According to HSE06 hybrid DFT, OPScZn [R-3m, No. 166] has a calculated minimum direct band gap of 1.64 eV, a mass per unit volume of 4.43 g/cm³ and a decomposition energy ΔEd (compound minus competing phases) of 116 meV per atom. According to HSE06 hybrid DFT, CH₃NH₃TlGe₂Cl₆ [P1, No. 1] has a calculated minimum direct band gap of 4.02 eV. According to r2SCAN meta-GGA, a (101)-oriented surface of TbFeB₄ (terbium iron boride) [Pbam, No. 55] has a work function Φ of 3.70 eV. According to r2SCAN meta-GGA, intermetallic NaPdIn₂Pb₂ [Cmcm, No. 63] has a shear modulus of elasticity of 17 GPa and a Young's modulus of elasticity of 45 GPa.